Task: estimate the r2SCAN+rVV10 result for FE Hf0.5Zr0.5O2(111) (Pca2_1) between (111)-oriented platinum plates with no voltage across them (6 cation planes thick, ordered alloy, fcc Pt strained to fit the film, abrupt single-domain model, polarization counted from cubic fluorite, with 1/2 H added for each outermost cation at its top interface, polarized away from the top interface, at the interface that the polarization points away from) (remark: not checked against measurements).
Answer: areal density of O-H bonds 2.2 per nm², shortest length of O-H bonds 1.01 Å and mean length of O-H bonds 1.01 Å